PBEsol ΔSCF on HSE06 geometries run on Si(001)–SiO₂ interface model 4, O atom (bonded to 2 Si at 1.64 Å with an angle of 130°; 3.6 Å from the defect's centre; 1.2 Å into the amorphous SiO2 from the interface) at a Si dangling bond (backed by three Si, a model of the Pb1 centre) (charge 0; spin moment 1 μB; 0.8 Å into the Si from the interface) in a stack (remark: atoms' shifts narrowly missed their lab check; one small model of the interface; the mean of any spin-split line) finished: core-level O 1s binding-energy shift (relative to the same atom without the defect) = -0.03 eV
HSE06 ΔSCF on r²SCAN geometries run on rutile tin dioxide (P4₂/mnm, #136), Hf incorporated on the Sn sublattice (Hf_Sn), charge 0, atom: O with 2 Sn at 2.05 to 2.07 Å and 1 Hf at 2.08 Å, 2.1 Å from the defect (remark: such values missed their lab check) finished: core-level O 1s binding-energy shift (relative to the perfect crystal) = -0.14 eV
HSE06 ΔSCF run on amorphous Al₂O₃ with an orthorhombic Hf₀.₅Zr₀.₅O₂(100) overlayer, O atom (bonded to 2 Hf at 2.07 to 2.15 Å and 1 Zr at 2.10 Å; 2.1 Å into the orthorhombic Hf0.5Zr0.5O2 from the interface) in a stack (remark: atoms' shifts narrowly missed their lab check; one small model of the interface; the alloy is an ordered stand-in) finished: core-level O 1s binding-energy shift (relative to the mean line inside the orthorhombic Hf0.5Zr0.5O2) = -0.29 eV
PBEsol ΔSCF on r²SCAN+rVV10 geometries run on clean Mo(110), O atom (bonded to 3 Mo of the surface) of the adsorbed product of the step OMe* → O* + CH3* (earlier: OMe is adsorbed alone), adsorption density 0.89 nm⁻² (remark: not checked against measurements; the product may have lower forms) finished: core-level O 1s binding-energy shift (relative to O bonded to H and C in gaseous MeOH, after adding the adsorbate-free surface's work function) = -3.90 eV
PBEsol ΔSCF on r²SCAN geometries run on gallium arsenide (GaAs), O incorporated on the As sublattice neighboring Si incorporated on the Ga sublattice (O_As–Si_Ga), charge +2, atom: O with 1 Si at 1.63 Å and 1 Ga at 1.99 Å, part of the defect (remark: such values missed their lab check; one k-point can split like atoms by about 0.3 eV; less sure, as charge may have moved towards the hole) finished: core-level O 1s binding-energy shift (relative to O on As's site at charge +1) = 0.28 eV
LAK ΔSCF on r²SCAN geometries run on amorphous In-Ga-Zn oxide (In:Ga:Zn = 4:1:1), O atom (neighbours In at 2.08 Å (which has 5 O), In at 2.10 Å (5 O), In at 2.13 Å (6 O); 2.52 Å from the defect) at an O vacancy holding one H (charge +1; as H on metal; the missing O was bonded to 3 In and 1 Zn; nearest metals In at 2.0 Å, In at 2.2 Å, Zn at 2.3 Å, In at 2.4 Å and Zn at 3.2 Å) (remark: not checked against measurements; a learned potential made the glass; without the cell's charged background, about 0.2 eV higher per unit of positive charge) finished: core-level O 1s binding-energy shift (relative to its element's mean in the defect-free film) = 0.37 eV
LAK ΔSCF on r²SCAN geometries run on a-InGaZnO₄, O atom (neighbours Ga at 1.89 Å (which has 4 O), Zn at 2.11 Å (5 O), In at 2.15 Å (5 O), In at 2.54 Å (6 O); 2.41 Å from the defect) at interstitial H (charge -1; as H on metal; nearest metals Zn at 1.8 Å, Ga at 1.8 Å, In at 2.1 Å, In at 2.7 Å and Zn at 3.1 Å) (remark: not checked against measurements; a learned potential made the glass; usually not the lowest form at this charge; without the cell's charged background, about 0.2 eV higher per unit of positive charge) finished: core-level O 1s binding-energy shift (relative to its element's mean in the defect-free film) = -0.77 eV
r²SCAN ΔSCF run on amorphous Ga2O3, O atom (neighbours Ga at 1.84 Å (which has 4 O), Ga at 1.88 Å (4 O), Ga at 1.95 Å (5 O); 2.58 Å from the defect) at interstitial H (charge -1; as H on metal; nearest metals Ga at 1.6 Å, Ga at 2.5 Å, Ga at 2.6 Å, Ga at 2.8 Å and Ga at 3.7 Å) (remark: not checked against measurements; a learned potential made the glass; usually not the lowest form at this charge; includes a lasting rearrangement of the glass; without the cell's charged background, about 0.2 eV higher per unit of positive charge) finished: core-level O 1s binding-energy shift (relative to its element's mean in the defect-free film) = 0.14 eV
PBEsol ΔSCF on r²SCAN geometries run on alpha-quartz silica (P3₂21, #154), Mg incorporated on the Si sublattice neighboring the H interstitial (Mg_Si–Hᵢ), charge -1, atom: O with 1 H at 0.99 Å, 1 Si at 1.64 Å and 1 Mg at 2.07 Å, 1.0 Å from the defect (remark: such values missed their lab check) finished: core-level O 1s binding-energy shift (relative to the perfect crystal) = 0.00 eV
r²SCAN ΔSCF run on amorphous Ga-Zn oxide (Ga:Zn = 1:1), O atom (neighbours Ga at 1.89 Å (which has 4 O), Ga at 1.90 Å (5 O), Ga at 1.99 Å (4 O); 3.97 Å from the defect) at an O vacancy holding one H (charge +1; as H on metal; the missing O was bonded to 2 Ga and 1 Zn; nearest metals Zn at 1.9 Å, Ga at 2.1 Å, Ga at 2.2 Å, Ga at 3.2 Å and Zn at 3.2 Å) (remark: not checked against measurements; a learned potential made the glass; without the cell's charged background, about 0.2 eV higher per unit of positive charge) finished: core-level O 1s binding-energy shift (relative to its element's mean in the defect-free film) = 0.29 eV
HSE06 ΔSCF on r²SCAN geometries run on alpha-alumina (R-3c, #167), C incorporated on the Al sublattice neighboring N incorporated on the O sublattice (C_Al–N_O), charge 0, atom: O with 1 C at 1.36 Å and 2 Al at 1.97 to 2.21 Å, 1.4 Å from the defect (remark: such values missed their lab check) finished: core-level O 1s binding-energy shift (relative to the perfect crystal) = 1.73 eV
r²SCAN ΔSCF run on a-In–Ga–Zn–O with cation ratio In:Ga:Zn = 2:2:1, O atom (of a hydroxyl; neighbours In at 2.14 Å (which has 6 O), In at 2.15 Å (5 O); H at 0.963 Å; 0.96 Å from the defect) at interstitial H (charge -1; as a hydroxyl; nearest metals In at 2.6 Å, In at 2.6 Å, In at 2.8 Å, Zn at 3.1 Å and In at 3.2 Å) (remark: a learned potential made the glass; metals trap two of the electrons, and in HSE06 such forms are almost never as stable as charge +1; includes a lasting rearrangement of the glass; without the cell's charged background, about 0.2 eV higher per unit of positive charge) finished: core-level O 1s binding-energy shift (relative to its element's mean in the defect-free film) = 0.75 eV
PBEsol ΔSCF on HSE06 geometries run on amorphous HfO2 on amorphous InGaZn4O7, O atom (bonded to 3 Zn at 1.90 to 2.03 Å and 1 Hf at 2.42 Å; 2.6 Å from the defect's centre; 1.2 Å into the amorphous InGaZn4O7 from the interface) at an O vacancy with added NH (charge 0; 1.2 Å into the amorphous InGaZn4O7 from the interface) in a stack (remark: atoms' shifts narrowly missed their lab check; one small model of the interface) finished: core-level O 1s binding-energy shift (relative to the same atom without the defect) = -0.03 eV, initial-state part of the O 1s shift (relative to the same atom without the defect) = 0.01 eV, final-state (screening) part of the O 1s shift (relative to the same atom without the defect) = -0.04 eV
PBEsol ΔSCF on HSE06 geometries run on HfO2/SiO2 on Si(001) (model 2), O atom (bonded to 1 Si at 1.60 Å and 1 Hf at 1.97 Å with an angle of 146°; 0.8 Å into the amorphous SiO2 from the SiO2/HfO2 interface nearest the channel's lower face) in a stack (remark: atoms' shifts narrowly missed their lab check; one small model of the interface) finished: core-level O 1s binding-energy shift (relative to the mean line inside the amorphous SiO2 on the channel's upper face) = -1.59 eV, initial-state part of the O 1s shift (relative to the mean line inside the amorphous SiO2 on the channel's upper face) = -1.15 eV, final-state (screening) part of the O 1s shift (relative to the mean line inside the amorphous SiO2 on the channel's upper face) = -0.44 eV
r²SCAN ΔSCF run on (010)-oriented monoclinic HfO₂ between two (001)-oriented TiN electrodes with O added at an areal density of 3.7 nm⁻², O atom (bonded to 3 Hf at 2.08 to 2.27 Å; 2.3 Å from the defect's centre; 4.7 Å into the monoclinic HfO2(010) from the electrode's outer plane) at an O vacancy (4.3 Å into the monoclinic HfO2(010) from the electrode's outer plane) in a stack (remark: atoms' shifts narrowly missed their lab check; one small model of the interface; includes a wider rearrangement of the stack) finished: core-level O 1s binding-energy shift (relative to the same atom without the defect) = -0.03 eV
HSE06 ΔSCF on r²SCAN geometries run on a-In–Ga–Zn–O with cation ratio In:Ga:Zn = 1:1:4, O atom (neighbours Ga at 1.87 Å (which has 4 O), Zn at 2.04 Å (4 O), In at 2.18 Å (5 O), Zn at 2.23 Å (5 O)), melt-quench model no. 3, without defects (remark: not checked against measurements; a learned potential made the glass) finished: core-level O 1s binding-energy shift (relative to its element's mean in the defect-free film) = 0.10 eV
HSE06 ΔSCF on r²SCAN+rVV10 geometries run on beta-Si₃N₄ (0001) (clean surface), O atom (bonded to C, and to Si of the surface; accepting an H bond from O) of intact adsorbed acetylacetone (enol), adsorption density 0.67 nm⁻² (remark: not checked against measurements; the surface is metastable, as it has a lower form; at best metastable, as a reacted form is lower) finished: core-level O 1s binding-energy shift (relative to O bonded to C in gaseous Hacac) = 0.87 eV
r²SCAN ΔSCF on HSE06 geometries run on a-HfO₂-coated a-InGa₃Zn₂O₈, O atom (bonded to 2 Ga at 1.94 to 2.15 Å, 1 Zn at 1.98 Å and 1 In at 2.21 Å; 2.3 Å from the defect's centre; 4.7 Å into the amorphous InGa3Zn2O8 from the interface) at an O vacancy (charge +2; 4.1 Å into the amorphous InGa3Zn2O8 from the interface) in a stack (remark: atoms' shifts narrowly missed their lab check; one small model of the interface; includes a wider rearrangement of the stack; atoms move off their sites) finished: core-level O 1s binding-energy shift (relative to the mean line inside the amorphous InGa3Zn2O8 without the defect) = 1.25 eV
r²SCAN ΔSCF run on amorphous In-Ga-Zn oxide (In:Ga:Zn = 10:1:1), O atom (neighbours In at 2.04 Å (which has 5 O), In at 2.22 Å (5 O), In at 2.24 Å (6 O); 2.84 Å from the defect) at an O vacancy holding one H (charge -1; as H on metal; the missing O was bonded to 4 In; nearest metals In at 2.2 Å, In at 2.4 Å, In at 2.5 Å, In at 2.6 Å and In at 2.6 Å) (remark: not checked against measurements; a learned potential made the glass; it may ionize in a larger cell; metals trap two of the electrons, and in HSE06 such forms are almost never as stable as charge +1; without the cell's charged background, about 0.2 eV higher per unit of positive charge) finished: core-level O 1s binding-energy shift (relative to its element's mean in the defect-free film) = -0.23 eV
r²SCAN ΔSCF run on a-InZnO (In:Zn = 1:1), O atom (neighbours Zn at 1.99 Å (which has 3 O), In at 2.08 Å (5 O), In at 2.11 Å (5 O), Zn at 2.42 Å (4 O); 2.39 Å from the defect) at an O vacancy (charge 0; the missing O was bonded to 1 In and 3 Zn; nearest metals Zn at 1.5 Å, Zn at 1.7 Å, Zn at 1.7 Å, Zn at 2.7 Å and In at 3.0 Å) (remark: not checked against measurements; a learned potential made the glass; it may ionize in a larger cell; includes a lasting rearrangement of the glass) finished: core-level O 1s binding-energy shift (relative to its element's mean in the defect-free film) = 0.08 eV
HSE06 ΔSCF on r²SCAN geometries run on a-In–Ga–Zn–O with cation ratio In:Ga:Zn = 2:1:1, O atom (neighbours Ga at 1.94 Å (which has 5 O), Zn at 2.00 Å (5 O), In at 2.10 Å (5 O)), melt-quench model no. 1, without defects (remark: not checked against measurements; a learned potential made the glass) finished: core-level O 1s binding-energy shift (relative to its element's mean in the defect-free film) = 0.21 eV
RPBE ΔSCF on r²SCAN+rVV10 geometries run on bare RuAl(110), O atom (in C2CoNO3; bonded to C, and to Ru of the surface) of reacted Co(CO)3(NO) (split into C2CoNO3 (on Al and Ru) and CO (on Ru)), coverage 1.00 per nm² (remark: not checked against measurements; other products may be lower) finished: core-level O 1s binding-energy shift (relative to O bonded to C in gaseous Co(CO)3(NO), after adding the adsorbate-free surface's work function) = -4.38 eV
PBEsol ΔSCF on r²SCAN geometries run on amorphous Al2O3 between Mo(110) electrodes with 6.2 more O per nm², O atom (bonded to 1 Al at 1.81 Å and 2 Mo at 1.97 to 2.06 Å; 2.5 Å from the defect's centre; 1.3 Å outside the electrode's outer plane) at a Mo vacancy (0.3 Å outside the electrode's outer plane) in a stack (remark: atoms' shifts narrowly missed their lab check; one small model of the interface; the stack has a lower, rebuilt form) finished: core-level O 1s binding-energy shift (relative to the same atom without the defect) = -0.73 eV, initial-state part of the O 1s shift (relative to the same atom without the defect) = -0.76 eV, final-state (screening) part of the O 1s shift (relative to the same atom without the defect) = 0.03 eV
HSE06 ΔSCF on r²SCAN geometries run on monoclinic ZrO2 (P21/c), S on O's site, charge 0, on the O site with 3 Zr at 2.05 to 2.16 Å, atom: O with 4 Zr at 2.10 to 2.27 Å, 4.3 Å from the defect (remark: such values missed their lab check) finished: core-level O 1s binding-energy shift (relative to the same site in the perfect crystal) = 0.27 eV, core-level O 1s binding-energy shift (relative to the mean over O's sites in the perfect crystal) = 0.52 eV